Computed values

PBE+D3 run on ordered Al0.125In0.125Ga0.75P0.25As0.75 (No. 8) finished: electron band mass = 0.03 m0
mBJ run on ordered In0.125Ga0.375Al0.5P0.75As0.25 (No. 8) finished: electron band mass = 0.25 m0
LDA+SOC run on La2SSe2 (No. 187) finished: electron band mass = 0.88 m0
PBE+D3(BJ) run on PbO (No. 31), ultrathin sheet, N = 2 layers finished: electron band mass = 0.29 m0
PW91 run on ordered AlSb0.25P0.25As0.5 (No. 6) finished: electron band mass = 0.15 m0
GGA-PBEsol run on InAlO3 (Cm) finished: electron band mass = 0.25 m0
PBE+D3(BJ) run on Mg2SiSe6S (No. 146) finished: electron band mass = 1.20 m0
PBEsol+D3(BJ) run on Bi2Sb4Se3Te6 (No. 12), ultrathin sheet, 1L nanosheet finished: electron band mass = 0.10 m0
LDA+U run on Li4Ti2SiGeO10 (P-4m2) finished: electron band mass = 1.76 m0
GGA-PBE run on Mg2ZnSiO5 (Cmme) finished: electron band mass = 0.33 m0
GGA-PBEsol run on ordered Al0.75In0.25P0.5As0.5 (No. 42) finished: electron band mass = 0.31 m0
GGA-PBE run on InScSi2O7 (No. 5) finished: electron band mass = 0.53 m0
r²SCAN run on Ti2NiCoO6 (No. 146) (remark: not the ground state) finished: electron band mass = 2.70 m0
GGA-PBEsol run on ordered Mg0.25Cd0.75O (No. 6) (remark: doubtful: the gap is so narrow that the bands may be inverted) finished: electron band mass = 0.09 m0
GGA-PBEsol run on ordered YSc1.5Al0.5N3 (No. 8) (remark: doubtful: the gap is so narrow that the bands may be inverted) finished: electron band mass = 0.22 m0
PBE+D3 run on In8Al4P10SbAs (Cm) finished: electron band mass = 0.08 m0